formula & space group & functional & remark & energy of mixing from Ba2IrCuO6 and Ba2IrCuS6 in the I4/m structure [meV/atom] \\
\hline
Ba2IrCuS4O2 & C2/m & r2SCAN & doubtful: it includes the strain energy of another functional's geometry & 65.10 \\